First-principles data

ordered ZnSe$_{0.25}$S$_{0.75}$ (space group I-42m) / a calculation of effective masses (r²SCAN on HSE06's structure, without spin-orbit coupling) / energy separation to the next band at the valence band maximum: 0.00 eV
Ti$_8$O$_{15}$ (space group P-1) / r²SCAN+U / E$_f$: -3.27 eV atom⁻¹; vs lab value: formation enthalpy -7105 kJ/mol (298 K)
Ge$_3$As$_2$Te$_6$ (space group R-3m), scheme: MBD-FI, parts: layers / HSE06 without dispersion (on r²SCAN+rVV10's structures) / HSE06 interlayer binding energy without van der Waals correction: -0.6 meV/Å^2
ordered Hg$_{0.2}$Cd$_{0.8}$Te (space group R3m), Zn interstitial defect / r²SCAN+rVV10 / difference in total cell magnetic moment (with minus without one interstitial Zn atom): 0.00 μB